Calculated properties

| crystal | system | functional | remark | switching barrier [meV per 5-atom cell] |
|---|---|---|---|---|
| Ga2Se3 monolayer (α-In2Se3 prototype) | uniform polarization reversal at fixed lattice | HSE06 on r²SCAN+rVV10 geometries | not checked against measurements; not at this method's own saddle | 27.68 |